Calculated properties

Q: What does r2SCAN give for Pt3PdNi3 (R-3, #148)?
A: The net moment is 0.59 μB/atom.

Task: estimate the r2SCAN result for RhNi12Fe3 (P4/mmm, #123).
Answer: net moment 1.21 μB/atom